DFT results

Formula & Space group & Method & Result & expt. \\
\hline
SrMo2O7 & P-1 & hybrid DFT (HSE06) & calculated band-gap energy 3.7 eV & - \\
CoRu3As8 & P2/m & DFT (r2SCAN) & V/N 16 Å³/atom & - \\
InGa5(OH)6F12 & P-3 & hybrid DFT (HSE06) & calculated min. direct gap 5.39 eV; calculated band gap with SOC 5.38 eV & - \\
tungstic oxide (WO3) & R3c & DFT (r2SCAN) & clamped-ion permittivity ε∞ computed with the r2SCAN functional 5.32 & WO3 (P21/c): electronic permittivity = 5 (300 K) \\
Mg16Ge10Si6AsN31 & P1 & DFT (r2SCAN) & modulus of elasticity in shear 94 GPa; tensile modulus 237 GPa & - \\
Zr5TiGeN2Te & Pmmn & DFT (PBEsol) & calculated density 7.33 g/cm³; decomposition energy (negative if stable) 36 meV atom⁻¹; N(EF) 0.41 per eV per atom & - \\
TlIn(BO3)2 & R32 & hybrid DFT (HSE06) & calculated band-gap energy 3.0 eV & - \\
Sc3S4 & I4/mmm & DFT (r2SCAN) & enthalpy of formation -2.2 eV atom⁻¹ & - \\